With r2SCAN+rVV10, we obtain for the neutral V_Co defect (site 2 of 4) in Co4 Ir2 Ta1 Ti1 (#25) (32-atom cell, μi = μi(pure element)) a defect formation enthalpy ΔHf of 1.21 eV. With HSE06, we obtain for a film, in (110) orientation, of Ni1 Rh5 (film thickness ~8 Å, {100}-oriented with respect to the parent cubic axes, Pd in place of the outermost Ni) a D(E) averaged from about 0.2 eV below to about 0.2 eV above EF of 1.350 states/eV per atom. Calculations on the Se_P defect in Ce1 P2 Ru2 (#139) (substitution level 1/10) with HISS yield a D(E) averaged from about 0.4 eV below to about 0.4 eV above EF of 0.328 states/eV per atom. With HSE06, we obtain for the Ag1 Ba2 Sr1 (010) surface (#62) (11.1 Å thick film) a theoretical Eg of 0.00 eV.